Calculated properties

Q: What does PET-MAD-S 1.6 (machine-learned potential) give for C15 TaV2 [Fd-3m] (+0.8% biaxial strain in the (111) plane)?
A: The lowest optical phonon at the zone centre (negative if imaginary) is 143.3 cm⁻¹.

Task: estimate the optB88-vdW result for Rb2CaThS4 [P2/m].
Answer: electron effective mass 0.78 m_e

Q: What does PBEsol give for Cr2Pt [Fd-3m] (remark: without LO-TO splitting)?
A: The highest zone-center phonon is 291 cm-1.

Q: What does LDA give for monoclinic magnesium sesquicarbide [C2/m, No. 12] (+3% (100) biaxial strain, out-of-plane dimension fixed)?
A: The energy relative to the unstrained cell is 13.78 meV/atom and the mean in-plane stress, positive in tension is 6.601 GPa.

Q: What does r2SCAN give for rhombohedral ZnSnCl6 [R-3, No. 148] (cell parameters taken from CdSnCl6)?
A: The mean distance to the nearest neighbour is 2.487 Å and the mean distance from the Zn site to its 6 nearest neighbours is 2.511 Å.

Q: What does PET-OMAD-S (machine-learned potential) give for orthorhombic Pt2Ag3Au3 [Fmmm, No. 69] (remark: doubtful: the cell and its end members may not have kept one structure)?
A: The energy of mixing from PtAg3 and PtAu3 in the Pm-3m structure is -26.39 meV/atom.

Task: estimate the rSCAN result for CsLiSe [P4/nmm] (remark: without LO-TO splitting).
Answer: highest zone-center phonon 347 cm-1

Q: What does HSE06 give for tetragonal Mg5PdIn [P4/mmm, No. 123]?
A: The density of states within about 0.2 eV of the Fermi level is 0.293 states/eV per atom.